Calculations on an N atom (bonded to H and 2 C, and to Ir of the surface) of intact adsorbed HNMe2 on adsorbate-free Ir (111) facet (surface coverage 0.98 nm⁻²) with RPBE ΔSCF on r2SCAN+rVV10 geometries (remark: its lab check passed, but had no case like this) yield a N 1s binding energy (referenced to the Fermi level, calibrated to one measured line) of 399.97 eV. With ωB97M-V/SMD//B3LYP-D4, we obtain for the first transition state in the aqueous cleavage of the Ge-O bond of Ge(OH)3-OSiH3 (a cluster model of SiGe's oxide) by two HF (3 further explicit waters, etchant at 1 mol/L, its parts already together, associative path; at this point: Ge-F forms and H transfer) a bond order (Wiberg) of the Ge–O linkage to the departing fragment of 0.68, a q_IAO(central Ge) of 1.76 e, an intrinsic atomic orbital (IAO) charge of the departing oxygen of -0.97 e and a Wiberg bond index of the forming Ge–F bond of 0.15. Calculations on the gas-phase addition MoO2Br2 + HI → MoO(OH)Br2I with CCSD(T)//ωB97X-D3(BJ) (remark: not checked against measurements; part of the path wasn't followed, so the barrier may be higher; its basis overbinds saddles with such heavy atoms, so the barrier is probably too low) yield a 298 K activation enthalpy for the singlet channel measured from the separated-reactant asymptote of 65.4 kJ/mol. Calculations on the reaction O-[C5H13O2Si]* + MoO2Cl2 → O-MoO2Cl* + [C5H13O2Si]Cl* at a full inhibitor layer of trimethoxy(propyl)silane (bound by Si(nPr)(OMe)3 + H* → SiC5H13O2* + CH4O; 2.5 per nm²), less one molecule per cell, on a-HfO₂ slab with 6.7 surface OH per nm² (1.19 nm² periodic slab model) with r2SCAN+rVV10 (remark: not checked against measurements; one patch of a glass that a learned potential made) yield an ETS − E(separated reactants) of -0.07 eV, a transition-state energy relative to the adsorbed state of 1.45 eV and a ΔE, separated reactants → adsorbed products of -0.91 eV. With harmonic transition-state theory on optB88-vdW//rev-vdW-DF2, we obtain for NH* + O* → OH* + N* on Cu(111) (remark: the same calculation in rev-vdW-DF2 missed its lab check on barriers) a log10 k_fwd (s⁻¹ per site, unit coverages) at 200 °C of -2.0, a log10 k_fwd (s⁻¹ per site, unit coverages) at 300 °C of 0.6, a log10 k_fwd (s⁻¹ per site, unit coverages) at 400 °C of 2.5 and a log10 of the reverse rate constant in s⁻¹ at 300 °C, per site at unit coverages of 6.2. Calculations on an O atom (bonded to 2 In, 1 Ga and 1 Zn; 3.41 Å from the defect) at an O vacancy holding one H (charge -1; as H on metal; the missing O was bonded to 1 In, 1 Ga and 1 Zn; nearest metals Zn at 1.6 Å, Ga at 2.0 Å, In at 2.5 Å, Ga at 3.2 Å and Zn at 3.7 Å) in amorphous InGaZnO4 of low density (4.75 g/cm³) with LAK on r2SCAN geometries (remark: such values missed their lab check; a learned potential made the glass; metals trap two of the electrons, and in HSE06 such forms are almost never as stable as charge +1) yield a ¹⁷O QCC (C_Q) of -2.92 MHz. With r2SCAN on HSE06 geometries, we obtain for a nitrogen atom occupying an oxygen lattice site paired with a phosphorus atom occupying a silicon lattice site (N_{O}–P_{Si}) in alpha-quartz SiO₂ (charge +1, spin 1/2, about C1 symmetry, nucleus: O with 1 P at 1.53 Å and 1 Si at 1.68 Å, 2.53 Å from the atom with the most spin) a CQ(¹⁷O) of -6.97 MHz and an atomic spin population (Voronoi partitioning) of 0.040 electrons. Calculations on orthorhombic Ni₂Si in #62 (after r2SCAN structural relaxation, unit cell with b < a < c) with DFT-PBEsol yield a resistivity–mean free path product for transport along a, constant-λ approximation of 10.6 ×10⁻¹⁶ Ω m², a ρλ along the b axis at constant λ of 11.3 ×10⁻¹⁶ Ω m², a ρλ along the c axis at constant λ of 12.4 ×10⁻¹⁶ Ω m² and a ratio λ/⟨σ⟩ of mean free path to direction-averaged conductivity (constant λ) of 11.4 ×10⁻¹⁶ Ω m². Calculations on substitutional gold paired with interstitial fluorine (Au_{Si}–Fᵢ) in Si (total spin moment of 1 μB in the +1 charge state and 2 μB in the 0 charge state) with DD-r2SCAN (remark: it has rearranged away from the named sites; the spin is unsure; from an extrapolated curve; such barriers missed their lab check, and real ones can be far lower) yield a classical barrier for hole capture at charge state 0 (configuration-coordinate diagram) of 0.13 eV. With transition-state theory on HSE06-D3(BJ)//r2SCAN+rVV10, we obtain for bis(ethylcyclopentadienyl)ruthenium adsorbed on a full inhibitor layer of acetylacetone (enol) (bound by Hacac + OH* → C5H7O2* + H2O; 2.8 per nm²), less one molecule per cell, on wz-CoO(0001) with 5.7 bridging OH nm⁻², as a model of the native oxide on cobalt (1.40 nm² supercell, gas pressure 10 Pa) (remark: not checked against measurements; with estimated vibrations) a log10 of the equilibrium fractional coverage by the intact molecule at 250 °C, ignoring reactions of -6.8. Calculations on F on O's site in amorphous Ga-Zn oxide (Ga:Zn = 1:1) (at an O site originally bonded to Ga at 1.79 Å, Zn at 1.90 Å, Zn at 1.95 Å, Fermi level at the conduction band minimum, against ½F2 and ½O2) with HSE06 (relaxed in HSE06) (remark: a learned potential made the glass; not checked against measurements; one site in one model; includes a lasting rearrangement of the glass) yield an E_f (q = -1) of 0.37 eV. With harmonic transition-state theory on optB88-vdW//rev-vdW-DF2, we obtain for the reaction SiH2I2* → SiHI2* + H* on Si-terminated TiSi(210) (axes b < c < a) (remark: the same calculation in rev-vdW-DF2 missed its lab check on barriers; a bond is so stretched that an adsorbate may be little more than its pieces; it probably has a faster way to split) a log10 of the reverse rate constant in s⁻¹ at 300 °C, per site at unit coverages of 8.4.